{"compound": "HoRhIn", "space_group": "P-62m", "method": "DFT (r2SCAN)", "remark": "4f levels left out", "calculated bandgap of the H-filled structure [eV]": 0.00}